First-principles data

| Compound | Case | Theory | Remark | Shortest edge of the pseudocubic cell [Å] | Middle edge of the pseudocubic cell [Å] | Longest edge of the pseudocubic cell [Å] |
|---|---|---|---|---|---|---|
| monoclinic (P21/c) HfO2 with Ca on 3.12% of the cation sites and Ta on 6.25% of the cation sites | stress-free, one quasi-random Hf29Ta2CaO64 cell | DFT (r2SCAN) | not checked against measurements | 5.113 | 5.182 | 5.293 |